First-principles data

At the HSE06 level, HgAsP (space group I212121) shows a density of states within about 0.2 eV of the Fermi level of 0.051 states/eV per atom.
At the r²SCAN level, hexagonal Sc$_{3}$Si$_{2}$Zn$_{4}$ (space group P$\bar{6}$2m) shows an energy of formation of -0.6 eV per atom.